Computed values

r2SCAN+rVV10 gives CsMnAs (space group P4/nmm, No. 129) a magnetic moment of 0.00 μB per atom. hybrid DFT (HSE06) predicts that Bi2SnSe4 (space group R-3m, No. 166) has a calculated band gap of 0.74 eV. DFT (r2SCAN) gives fcc ScH2 a magnetic moment of 0.00 μB per atom. AMSET (r2SCAN's bands fitted to HSE06's, with spin-orbit coupling) predicts that Li4MgSeS2 (space group R-3m) (temperature: 300, bands: hse06, carriers: holes, doping: 19) has a share of polar phonons in the pure crystal's scattering of holes at 300 K of 83 %, a rate at which polar phonons scatter holes in the pure crystal at 300 K of 83.5 per ps and a Seebeck coefficient with 10¹⁹ holes per cm³ at 300 K by AMSET of 288 μV/K. DFT (r2SCAN) gives YNiP (space group P63/mmc, No. 194) a share of sunlight that a flat surface absorbs of 53 %, a plasmonic quality −ε1/ε2 at 633 nm of 0.00 and a reflectance at 633 nm of 48 %. hybrid DFT (HSE06) gives GaSnSbO6 (space group P312) a calculated band gap of 2.89 eV. DFT (r2SCAN) gives MgMnB4 (space group Cmmm, No. 65) a largest atomic moment of 1.71 μB, a magnetisation of 0.00 T, a size of the spin polarisation at Fermi level of 0.0 % and a lead of parallel spins over the best other order of -53 meV per magnetic atom. hybrid DFT (HSE06) gives LiW2N4H3 (space group P3m1, No. 156) a calculated band gap of 1.40 eV. PBEsol, quasi-harmonic to first order gives Na3Y(BO3)2 (space group P212121) a mean linear thermal expansion at 300 K by PBEsol of 9.0 10⁻⁶/K, a mean Grüneisen parameter at 300 K by PBEsol of 0.69, a thermal pressure coefficient at 300 K by PBEsol of 1.64 MPa/K, a thermal expansion along a at 300 K by PBEsol of 26.6 10⁻⁶/K, a thermal expansion along b at 300 K by PBEsol of 27.9 10⁻⁶/K and a thermal expansion along c at 300 K by PBEsol of -27.4 10⁻⁶/K. DFT (r2SCAN) predicts that Hf4ZnP (space group I422, No. 97) has a volume of 18.5 Å³ per atom. DFT (r2SCAN) predicts that K3Ag3As2 (space group R-3m, No. 166) has an electronic permittivity by r2SCAN of 7.45. r2SCAN+rVV10 gives KTe3 (space group Cmcm, No. 63) a magnetic moment of 0.00 μB per atom. r2SCAN+D4 gives Li6GaAs3 (space group R-3c) a calculated least direct gap of 0.94 eV. DFT (r2SCAN) predicts that MgPdGa (space group P63/mmc, No. 194) has a volume of 16.2 Å³ per atom. DFT (r2SCAN) gives Cs3NbF8 (space group I-42m, No. 121) a static dielectric constant of 8.2. DFT (r2SCAN) gives Ca2Ti3O8 (space group C2/m, No. 12) a static dielectric constant of 44.9.